Calculated properties

AlSe [C2/m]
functional: r2SCAN+rVV10
vibrational contribution to the free energy at 50 K: 39 meV/atom
vibrational contribution to the free energy at 100 K: 36 meV/atom
vibrational contribution to the free energy at 200 K: 19 meV/atom
vibrational contribution to the free energy at 298 K: -8 meV/atom
vibrational contribution to the free energy at 600 K: -131 meV/atom
vibrational contribution to the free energy at 1000 K: -353 meV/atom

antiperovskite PdMn<sub>3</sub>N
functional: DFT (r2SCAN)
vibrational contribution to the free energy at 50 K: 45 meV/atom
vibrational contribution to the free energy at 100 K: 42 meV/atom
vibrational contribution to the free energy at 200 K: 28 meV/atom
vibrational contribution to the free energy at 298 K: 4 meV/atom
vibrational contribution to the free energy at 600 K: -109 meV/atom
vibrational contribution to the free energy at 1000 K: -317 meV/atom

ε-Cu3Sn [Pmmn]
functional: DFT (r2SCAN)
vibrational contribution to the free energy at 50 K: 24 meV/atom
vibrational contribution to the free energy at 100 K: 19 meV/atom
vibrational contribution to the free energy at 200 K: -4 meV/atom
vibrational contribution to the free energy at 298 K: -38 meV/atom
vibrational contribution to the free energy at 600 K: -188 meV/atom
vibrational contribution to the free energy at 1000 K: -446 meV/atom

Y2Cr2C3 [C2/m]
functional: DFT (r2SCAN)
vibrational contribution to the free energy at 50 K: 64 meV/atom
vibrational contribution to the free energy at 100 K: 62 meV/atom
vibrational contribution to the free energy at 200 K: 53 meV/atom
vibrational contribution to the free energy at 298 K: 37 meV/atom
vibrational contribution to the free energy at 600 K: -50 meV/atom
vibrational contribution to the free energy at 1000 K: -222 meV/atom

Al<sub>5</sub>C<sub>3</sub>N [P6<sub>3</sub>mc]
functional: DFT (r2SCAN)
vibrational contribution to the free energy at 50 K: 90 meV/atom
vibrational contribution to the free energy at 100 K: 90 meV/atom
vibrational contribution to the free energy at 200 K: 86 meV/atom
vibrational contribution to the free energy at 298 K: 76 meV/atom
vibrational contribution to the free energy at 600 K: 16 meV/atom
vibrational contribution to the free energy at 1000 K: -116 meV/atom

AgScZrSe4 [Imma]
functional: r2SCAN+rVV10
vibrational contribution to the free energy at 50 K: 26 meV/atom
vibrational contribution to the free energy at 100 K: 21 meV/atom
vibrational contribution to the free energy at 200 K: -2 meV/atom
vibrational contribution to the free energy at 298 K: -36 meV/atom
vibrational contribution to the free energy at 600 K: -184 meV/atom
vibrational contribution to the free energy at 1000 K: -440 meV/atom

Zn4MnSe5 [Cm]
functional: DFT (r2SCAN)
vibrational contribution to the free energy at 50 K: 28 meV/atom
vibrational contribution to the free energy at 100 K: 23 meV/atom
vibrational contribution to the free energy at 200 K: 1 meV/atom
vibrational contribution to the free energy at 298 K: -32 meV/atom
vibrational contribution to the free energy at 600 K: -176 meV/atom
vibrational contribution to the free energy at 1000 K: -426 meV/atom

FeNa<sub>3</sub>F<sub>6</sub> [P2<sub>1</sub>/c]
functional: r2SCAN+U
vibrational contribution to the free energy at 50 K: 46 meV/atom
vibrational contribution to the free energy at 100 K: 44 meV/atom
vibrational contribution to the free energy at 200 K: 30 meV/atom
vibrational contribution to the free energy at 298 K: 8 meV/atom
vibrational contribution to the free energy at 600 K: -101 meV/atom
vibrational contribution to the free energy at 1000 K: -304 meV/atom

GaSrS<sub>3</sub> [P-1]
functional: DFT (r2SCAN)
vibrational contribution to the free energy at 50 K: 36 meV/atom
vibrational contribution to the free energy at 100 K: 32 meV/atom
vibrational contribution to the free energy at 200 K: 13 meV/atom
vibrational contribution to the free energy at 298 K: -16 meV/atom
vibrational contribution to the free energy at 600 K: -146 meV/atom
vibrational contribution to the free energy at 1000 K: -378 meV/atom

Ga<sub>6</sub>Mn<sub>5</sub> [C2/m]
functional: DFT (r2SCAN)
vibrational contribution to the free energy at 50 K: 30 meV/atom
vibrational contribution to the free energy at 100 K: 26 meV/atom
vibrational contribution to the free energy at 200 K: 8 meV/atom
vibrational contribution to the free energy at 298 K: -21 meV/atom
vibrational contribution to the free energy at 600 K: -155 meV/atom
vibrational contribution to the free energy at 1000 K: -391 meV/atom

o-SiP
functional: r2SCAN+rVV10
vibrational contribution to the free energy at 50 K: 60 meV/atom
vibrational contribution to the free energy at 100 K: 59 meV/atom
vibrational contribution to the free energy at 200 K: 49 meV/atom
vibrational contribution to the free energy at 298 K: 32 meV/atom
vibrational contribution to the free energy at 600 K: -57 meV/atom
vibrational contribution to the free energy at 1000 K: -232 meV/atom

NiAs-type BiNi
functional: DFT (r2SCAN)
vibrational contribution to the free energy at 50 K: 21 meV/atom
vibrational contribution to the free energy at 100 K: 15 meV/atom
vibrational contribution to the free energy at 200 K: -11 meV/atom
vibrational contribution to the free energy at 298 K: -49 meV/atom
vibrational contribution to the free energy at 600 K: -209 meV/atom
vibrational contribution to the free energy at 1000 K: -482 meV/atom

ScLaGe<sub>2</sub>O<sub>7</sub> [C2]
functional: DFT (r2SCAN)
vibrational contribution to the free energy at 50 K: 70 meV/atom
vibrational contribution to the free energy at 100 K: 68 meV/atom
vibrational contribution to the free energy at 200 K: 59 meV/atom
vibrational contribution to the free energy at 298 K: 42 meV/atom
vibrational contribution to the free energy at 600 K: -44 meV/atom
vibrational contribution to the free energy at 1000 K: -214 meV/atom

CoK<sub>2</sub>S<sub>2</sub> [Ibam]
functional: r2SCAN+rVV10
vibrational contribution to the free energy at 50 K: 30 meV/atom
vibrational contribution to the free energy at 100 K: 26 meV/atom
vibrational contribution to the free energy at 200 K: 5 meV/atom
vibrational contribution to the free energy at 298 K: -26 meV/atom
vibrational contribution to the free energy at 600 K: -164 meV/atom
vibrational contribution to the free energy at 1000 K: -407 meV/atom

La2SnO2S3 [Pnma]
functional: DFT (r2SCAN)
vibrational contribution to the free energy at 50 K: 41 meV/atom
vibrational contribution to the free energy at 100 K: 38 meV/atom
vibrational contribution to the free energy at 200 K: 22 meV/atom
vibrational contribution to the free energy at 298 K: -4 meV/atom
vibrational contribution to the free energy at 600 K: -124 meV/atom
vibrational contribution to the free energy at 1000 K: -342 meV/atom

CaTa2O3(PO4)2 [C2/c]
functional: DFT (r2SCAN)
vibrational contribution to the free energy at 50 K: 85 meV/atom
vibrational contribution to the free energy at 100 K: 84 meV/atom
vibrational contribution to the free energy at 200 K: 76 meV/atom
vibrational contribution to the free energy at 298 K: 61 meV/atom
vibrational contribution to the free energy at 600 K: -16 meV/atom
vibrational contribution to the free energy at 1000 K: -171 meV/atom